{"formula": "CaTlO3", "sg": "#221", "xc": "optB88-vdW", "K0 [GPa]": 93}
{"formula": "NiPtOCl2", "sg": "#15", "xc": "MACE-MPA-0 (machine-learned potential)", "remark": "doubtful: it relaxed to a cell whose proportions differ from the given one's by over 8%", "K0 [GPa]": 27}